DFT-r2SCAN gives P diffusion along the Σ5 (210)[001] symmetric tilt grain boundary in fcc Rh (remark: this method missed its lab check) a migration barrier of the P_Rh–V_Rh complex in the [001] direction of 1.00 eV, a migration barrier of the P_Rh–V_Rh complex in the [12̄0] direction of 1.47 eV, a migration energy of the P interstitial or interstitialcy along [001] of 1.35 eV and a migration energy of the P interstitial or interstitialcy along [12̄0] of 1.65 eV. DFT-PBEsol predicts that P diffusion along the coherent interface of Rh(111) with Ru(0001) (coincidence lattice with 1:1 surface cells, θ = 0°, ε(Ru) = -0.6%, -0.6%) (remark: the same calculation in r2SCAN missed its lab check; an idealized interface) has a migration barrier of the P_Rh–V_Rh complex in the [1̄01] direction of 0.66 eV, a migration barrier of the P_Rh–V_Rh complex in the [12̄1] direction of 0.66 eV, a migration energy of the P interstitial or interstitialcy along [1̄01] of 2.07 eV and a migration energy of the P interstitial or interstitialcy along [12̄1] of 2.07 eV.